Calculated properties

YBiNb2O8 (C2)
functional: the Bethe-Salpeter equation (on r2SCAN's bands)
binding energy of the lowest singlet exciton by the Bethe-Salpeter equation: 0.490 eV
height of the first bright exciton above the lowest singlet: 0.000 meV
total oscillator strength of the first bright exciton: 1.96 per nm³
best-polarised oscillator strength of the first bright exciton: 5.9 per nm³
height of the lowest singlet exciton above the lowest triplet: 97.1 meV

Ba₂Na₂TeF₄ (Cmmm)
functional: the Bethe-Salpeter equation (on r2SCAN's bands)
binding energy of the lowest singlet exciton by the Bethe-Salpeter equation: 0.763 eV
height of the first bright exciton above the lowest singlet: 0.000 meV
height of the lowest singlet exciton above the lowest triplet: 99.8 meV

Ag₂GeF₆ (P-31m)
functional: the Bethe-Salpeter equation (on r2SCAN's bands)
binding energy of the lowest singlet exciton by the Bethe-Salpeter equation: 1.381 eV
height of the first bright exciton above the lowest singlet: 1135 meV
height of the lowest singlet exciton above the lowest triplet: 359.7 meV

SbOBr (C2/m)
functional: the Bethe-Salpeter equation (on r2SCAN's bands)
binding energy of the lowest singlet exciton by the Bethe-Salpeter equation: 0.291 eV
height of the first bright exciton above the lowest singlet: 0.000 meV

Be(NH2)2 (Ibam)
functional: the Bethe-Salpeter equation (on r2SCAN's bands)
binding energy of the lowest singlet exciton by the Bethe-Salpeter equation: 0.792 eV
height of the first bright exciton above the lowest singlet: 0.000 meV
separation of the lowest singlet from the first that isn't dark: 0.000 meV
total oscillator strength of the first bright exciton: 1.31 per nm³
best-polarised oscillator strength of the first bright exciton: 3.9 per nm³
height of the lowest singlet exciton above the lowest triplet: 128.5 meV

MgK₂H₄ (I4/mmm)
functional: the Bethe-Salpeter equation (on r2SCAN's bands)
binding energy of the lowest singlet exciton by the Bethe-Salpeter equation: 0.851 eV
height of the first bright exciton above the lowest singlet: 111 meV
separation of the lowest singlet from the first that isn't dark: 111 meV
total oscillator strength of the first bright exciton: 5.77 per nm³
best-polarised oscillator strength of the first bright exciton: 17.3 per nm³
height of the lowest singlet exciton above the lowest triplet: 376.0 meV

CdSb2O6 (P-31m)
functional: the Bethe-Salpeter equation (on r2SCAN's bands)
binding energy of the lowest singlet exciton by the Bethe-Salpeter equation: 0.273 eV
height of the first bright exciton above the lowest singlet: 0.000 meV

CsKLi12S7 (P-6), gap: G0W0
functional: the Bethe-Salpeter equation (on r2SCAN's bands)
binding energy of the lowest singlet exciton by the Bethe-Salpeter equation: 0.473 eV
height of the first bright exciton above the lowest singlet: 25 meV
separation of the lowest singlet from the first that isn't dark: 0.000 meV
total oscillator strength of the first bright exciton: 1.52 per nm³
best-polarised oscillator strength of the first bright exciton: 2.3 per nm³
height of the lowest singlet exciton above the lowest triplet: 66.9 meV

elpasolite BiNaCs₂Br₆
functional: the Bethe-Salpeter equation (on r2SCAN's bands)
binding energy of the lowest singlet exciton by the Bethe-Salpeter equation: 0.757 eV
height of the lowest singlet exciton above the lowest triplet: 645.7 meV

TiLi₃NaO₄ (I4/m), gap: G0W0
functional: the Bethe-Salpeter equation (on r2SCAN's bands)
binding energy of the lowest singlet exciton by the Bethe-Salpeter equation: 2.378 eV
height of the first bright exciton above the lowest singlet: 255 meV
separation of the lowest singlet from the first that isn't dark: 7 meV
total oscillator strength of the first bright exciton: 0.36 per nm³
best-polarised oscillator strength of the first bright exciton: 0.5 per nm³
height of the lowest singlet exciton above the lowest triplet: 315.4 meV

SbNF₈ (P1)
functional: the Bethe-Salpeter equation (on r2SCAN's bands)
binding energy of the lowest singlet exciton by the Bethe-Salpeter equation: 1.582 eV

CaNb2O4 (Pbcm), gap: HSE06
functional: the Bethe-Salpeter equation (on r2SCAN's bands)
binding energy of the lowest singlet exciton by the Bethe-Salpeter equation: 0.208 eV
height of the first bright exciton above the lowest singlet: 89 meV
separation of the lowest singlet from the first that isn't dark: 89 meV

VCdAgO₄ (Cmcm)
functional: the Bethe-Salpeter equation (on r2SCAN's bands)
binding energy of the lowest singlet exciton by the Bethe-Salpeter equation: 0.791 eV
height of the first bright exciton above the lowest singlet: 118 meV
total oscillator strength of the first bright exciton: 0.76 per nm³
best-polarised oscillator strength of the first bright exciton: 2.3 per nm³
height of the lowest singlet exciton above the lowest triplet: 89.3 meV

NaGaOSe (P-62m)
functional: the Bethe-Salpeter equation (on r2SCAN's bands)
binding energy of the lowest singlet exciton by the Bethe-Salpeter equation: 0.498 eV
height of the first bright exciton above the lowest singlet: 0.000 meV
separation of the lowest singlet from the first that isn't dark: 0.000 meV
total oscillator strength of the first bright exciton: 2.93 per nm³
best-polarised oscillator strength of the first bright exciton: 8.8 per nm³

ordered K₂Se₀.₅S₀.₅ (P4/mmm), gap: HSE06
functional: the Bethe-Salpeter equation (on r2SCAN's bands)
binding energy of the lowest singlet exciton by the Bethe-Salpeter equation: 0.596 eV
height of the first bright exciton above the lowest singlet: 131 meV
separation of the lowest singlet from the first that isn't dark: 0.000 meV
total oscillator strength of the first bright exciton: 1.06 per nm³
best-polarised oscillator strength of the first bright exciton: 3.2 per nm³

YKO₂ (Fd-3m), gap: G0W0
functional: the Bethe-Salpeter equation (on r2SCAN's bands)
binding energy of the lowest singlet exciton by the Bethe-Salpeter equation: 0.624 eV
height of the first bright exciton above the lowest singlet: 277 meV
separation of the lowest singlet from the first that isn't dark: 13 meV
total oscillator strength of the first bright exciton: 3.12 per nm³
best-polarised oscillator strength of the first bright exciton: 3.1 per nm³
height of the lowest singlet exciton above the lowest triplet: 40.8 meV

Na2Si3O7 (Cmc21), gap: G0W0
functional: the Bethe-Salpeter equation (on r2SCAN's bands)
binding energy of the lowest singlet exciton by the Bethe-Salpeter equation: 1.301 eV
height of the first bright exciton above the lowest singlet: 0.000 meV
separation of the lowest singlet from the first that isn't dark: 0.000 meV
total oscillator strength of the first bright exciton: 0.29 per nm³
best-polarised oscillator strength of the first bright exciton: 0.9 per nm³
height of the lowest singlet exciton above the lowest triplet: 242.3 meV

Hg₂Zn₂S₃O₁₂ (C2)
functional: the Bethe-Salpeter equation (on r2SCAN's bands)
binding energy of the lowest singlet exciton by the Bethe-Salpeter equation: 0.765 eV
height of the first bright exciton above the lowest singlet: 0.000 meV
separation of the lowest singlet from the first that isn't dark: 0.000 meV
total oscillator strength of the first bright exciton: 0.34 per nm³
best-polarised oscillator strength of the first bright exciton: 1.0 per nm³
height of the lowest singlet exciton above the lowest triplet: 817.6 meV

CdCs₃H₄F (I4/mcm)
functional: the Bethe-Salpeter equation (on r2SCAN's bands)
binding energy of the lowest singlet exciton by the Bethe-Salpeter equation: 0.706 eV
height of the first bright exciton above the lowest singlet: 0.000 meV
total oscillator strength of the first bright exciton: 1.90 per nm³
best-polarised oscillator strength of the first bright exciton: 2.8 per nm³
height of the lowest singlet exciton above the lowest triplet: 441.6 meV

ScHg₂CsCl₆ (C2/m)
functional: the Bethe-Salpeter equation (on r2SCAN's bands)
binding energy of the lowest singlet exciton by the Bethe-Salpeter equation: 0.522 eV
height of the first bright exciton above the lowest singlet: 0.000 meV
total oscillator strength of the first bright exciton: 2.11 per nm³
best-polarised oscillator strength of the first bright exciton: 6.3 per nm³
height of the lowest singlet exciton above the lowest triplet: 585.5 meV

Hg₂SbF₇ (C2/m)
functional: the Bethe-Salpeter equation (on r2SCAN's bands)
binding energy of the lowest singlet exciton by the Bethe-Salpeter equation: 1.351 eV
height of the first bright exciton above the lowest singlet: 0.000 meV
total oscillator strength of the first bright exciton: 3.68 per nm³
best-polarised oscillator strength of the first bright exciton: 11.0 per nm³
height of the lowest singlet exciton above the lowest triplet: 891.1 meV

BiAgRb₂F₆ (Fm-3m)
functional: the Bethe-Salpeter equation (on r2SCAN's bands)
binding energy of the lowest singlet exciton by the Bethe-Salpeter equation: 2.164 eV
height of the first bright exciton above the lowest singlet: 1166 meV
total oscillator strength of the first bright exciton: 4.73 per nm³
best-polarised oscillator strength of the first bright exciton: 4.7 per nm³
height of the lowest singlet exciton above the lowest triplet: 364.3 meV

VK₃S₄ (I-43m)
functional: the Bethe-Salpeter equation (on r2SCAN's bands)
binding energy of the lowest singlet exciton by the Bethe-Salpeter equation: 1.067 eV
height of the first bright exciton above the lowest singlet: 186 meV
separation of the lowest singlet from the first that isn't dark: 186 meV
total oscillator strength of the first bright exciton: 0.88 per nm³
best-polarised oscillator strength of the first bright exciton: 0.9 per nm³
height of the lowest singlet exciton above the lowest triplet: 230.4 meV

ordered K₀.₂₅Na₀.₇₅Cl (Pm-3m)
functional: the Bethe-Salpeter equation (on r2SCAN's bands)
binding energy of the lowest singlet exciton by the Bethe-Salpeter equation: 0.993 eV
height of the first bright exciton above the lowest singlet: 0.000 meV
separation of the lowest singlet from the first that isn't dark: 0.000 meV
total oscillator strength of the first bright exciton: 9.12 per nm³
best-polarised oscillator strength of the first bright exciton: 9.1 per nm³
height of the lowest singlet exciton above the lowest triplet: 132.7 meV